compound; symmetry; theory; density of states within about 0.4 eV of the Fermi energy [states/eV per atom]
La4O; No. 221; HSE; 0.927
CuAuSn; No. 131; DFT-LDA; 0.385